First-principles data

When MgHf2Ga9 (P4/mmm) is calculated with DFT-PBEsol, the DOS within ~0.4 eV of E$_{F}$ is 0.407 states/eV per atom.

When a free-standing 2D crystal of monoclinic zirconium vanadium selenide (ZrVSe$_{4}$) (P2/m, monoclinic) (number of layers: 2) is calculated with rVV10+SOC, the work function Φ is 5.6 eV.

When HfSb (P213) is calculated with DFT-HSE06, the K$_{0}$ is 120 GPa.

We ran WC on a (110)-oriented tetragonal intermetallic Zr$_{2}$PdGa surface (P4/mmm, tetragonal) (6.4 Å thick layer) (remark: doubtful: it includes the strain energy of another functional's geometry) and found that its surface energy is 1.7 J/m2.

When Hf2CrIr (P4/mmm) is calculated with PBEsol+DMFT, the largest persistent d-electron local moment in the paramagnet is 0.954 μ_B, the largest instantaneous d-shell magnetic moment is 2.178 μ_B and the mass enhancement m*/m is 1.643.

When the (110) face of cubic tin platinum germanide (SnPtGe) (F-43m, cubic) (4.4 Å thick layer) is calculated with optB88-vdW, the surface energy is 0.7 J/m2.

We ran vdW-DF-C09 on hexagonal intermetallic Sc$_{3}$Ir$_{2}$CoSn$_{3}$ (P-62m, hexagonal) and found that its DOS within ~0.4 eV of E$_{F}$ is 0.586 states/eV per atom, its spin polarization near the Fermi level is -3.18 % and its largest local spin magnetic moment μ$_{spin}$ is 0.108 μ_B.

When hexagonal ordered YHf$_{0.5}$Zr$_{0.5}$Zn$_{6}$ (P-6m2, hexagonal) is calculated with DFT-r2SCAN, the density is 7.555 g/cm^3, the average nearest-neighbour interatomic distance is 2.726 Å, the a is 6.005 Å, the unit-cell parameter c is 8.672 Å, the average distance d$_{avg}$ from Zr to the 12 nearest atoms is 2.930 Å and the average distance d$_{avg}$ from Hf to the 12 nearest atoms is 2.917 Å.

When O-site S (SO) (site 2 of 3) in huntite-type EuAl$_{3}$B$_{4}$O$_{12}$ (sublattice concentration 1/24) is calculated with DFT-PBEsol, the a is 9.491 Å, the unit-cell parameter c is 7.365 Å, the average distance from the impurity site to its closest neighbour is 1.787 Å and the volumetric strain based on volume per atom is 3.936 %.

When a (101)-oriented tetragonal intermetallic Mo$_{2}$Ni surface (I4/mcm, tetragonal) (9.2 Å thick layer) is calculated with DFT-r2SCAN, the DOS within ~0.2 eV of E$_{F}$ is 1.140 states/eV per atom.

When monoclinic Pt$_{5}$PdTe$_{6}$S$_{6}$ (Cm, monoclinic) is calculated with DFT (LDA) (remark: doubtful: it includes the strain energy of another functional's geometry), the formation energy is -0.3 eV per atom.

We ran rev-vdW-DF2 on monoclinic ordered Zr$_{0.25}$Ti$_{0.75}$Se$_{2}$ (P2/m, monoclinic) and found that its formation energy is -1.2 eV per atom.